DFT results

amorphous InGaZnO4, Zn atom (bonded to 3 O and 1 H; to 4 O without the defect; 1.85 Å from the defect) at an O vacancy holding one H (charge +1; as H on metal; the missing O was bonded to 2 Ga and 1 Zn; nearest metals Ga at 1.8 Å, Zn at 2.0 Å, Ga at 2.8 Å, Zn at 3.2 Å and In at 3.3 Å); LAK on r2SCAN geometries (remark: such values missed their lab check; a learned potential made the glass); ⁶⁷Zn quadrupolar coupling constant C_Q -31.4 MHz